DFT results

## isolated Ru_ad on Cu(100) (biaxial tension, ε = 3%)
r²SCAN+rVV10 results
remark: not checked against measurements; the adatom is metastable, as it's lower once it enters or rearranges the surface
surface migration energy by the hopping mechanism, easiest direction: 0.809 eV
E_a for exchange with a surface atom: 0.481 eV